DFT results

Task: estimate the PBE0-D3(BJ)//ωB97X-D3(BJ) result for gaseous AsBr2⁻ (singlet, anion of: arsenic dibromide) (remark: a ground state's spin is unsure).
Answer: S–T gap E_triplet − E_singlet (without ZPVE) -0.05 eV

Task: estimate the PBE0-D3(BJ)//ωB97X-D3(BJ) result for gaseous Ir(CO)(CNMe)⁺ (singlet, cation of: carbonyl(methyl isocyanide)iridium) (remark: a ground state's spin is unsure; the ion may have a lower form).
Answer: S–T gap E_triplet − E_singlet (without ZPVE) 0.22 eV